{"compound": "CH₃CH₂I(ads) → CH₃CHI(ads) + H(ads) on Ru(0001) at a CH₂CHCHCH₂ precoverage of 2.0 nm⁻²", "system": "1.02 nm² cell", "method": "optB88-vdW//rev-vdW-DF2", "remark": "the same calculation in rev-vdW-DF2 missed its lab check on clean surfaces' barriers; only an estimate, as no saddle converged; the clean surface's value is doubtful; further bonds break past the saddle; the top lies below the separated reactants or products", "energy of the transition state less that on the clean surface, both relative to the gas [eV]": 0.53}
{"compound": "surface reaction HCOOH* → HCO* + OH* on Mo(110) precovered with 2.3 (EtCp)/nm²", "system": "1.75 nm² cell", "method": "r²SCAN+rVV10//rev-vdW-DF2", "remark": "the same calculation in rev-vdW-DF2 missed its lab check on clean surfaces' barriers; the clean surface's cell may differ in width", "energy of the transition state less that on the clean surface, both relative to the gas [eV]": 0.16}
{"compound": "the reaction RhH(CO)4* → Rh(CO)4* + H* on Rh(111) precovered with 7.9 CO per nm²", "system": "1.01 nm² cell", "method": "rev-vdW-DF2", "remark": "this method missed its lab check on clean surfaces' barriers; the clean surface was searched harder than the layer; only an estimate, as no saddle converged; the clean surface's value is doubtful", "energy of the transition state less that on the clean surface, both relative to the gas [eV]": 1.28}
{"compound": "H₂O* → OH* + H* on Ir(211) precovered with 1.6 hfac nm⁻²", "system": "1.82 nm² cell, hfac: hexafluoroacetylacetonate", "method": "r²SCAN+rVV10//rev-vdW-DF2", "remark": "the same calculation in rev-vdW-DF2 missed its lab check on clean surfaces' barriers; the clean surface's cell may differ in width", "energy of the transition state less that on the clean surface, both relative to the gas [eV]": -0.08}
{"compound": "reaction Pt(CH3)3(Cp)* → Pt(cyclo[CCHCHCHCH])(CH3)3* + H* on Si-terminated PtSi(011) (axes b < a < c) precovered with 3.8 N(CH3)2 per nm²", "system": "1.58 nm² cell", "method": "rev-vdW-DF2", "remark": "this method missed its lab check on clean surfaces' barriers; it binds differently on the clean surface", "energy of the transition state less that on the clean surface, both relative to the gas [eV]": 0.71}
{"compound": "reaction Ni(dmap)2* → Ni(CH3N(CH3)CHCH(CH3)O)(dmap)* + H* on Ni/Si-terminated NiSi(111) precovered with 5.2 Cl per nm²", "system": "1.54 nm² cell, dmap: 1-dimethylamino-2-propoxide", "method": "optB88-vdW//rev-vdW-DF2", "remark": "the same calculation in rev-vdW-DF2 missed its lab check on clean surfaces' barriers; the layer rearranges into a higher form than its reference, and a lower one may exist; the search may have missed a lower arrangement of the layer; the clean surface was searched harder than the layer", "energy of the transition state less that on the clean surface, both relative to the gas [eV]": 0.87}
{"compound": "the reaction Cu(acac)2* → Cu(acac)* + acac* on Al-terminated θ-CuAl2(001) precovered with 3.8 CH3 per nm²", "system": "1.83 nm² cell, acac: acetylacetonate", "method": "rev-vdW-DF2", "remark": "this method missed its lab check on clean surfaces' barriers; the surface itself rearranges; the search may have missed a lower arrangement of the layer; the clean surface's value is doubtful", "energy of the transition state less that on the clean surface, both relative to the gas [eV]": 0.07}